[HSE06] TaBiSr2O6 [C2/m, #12]: computed Eg = 3.41 eV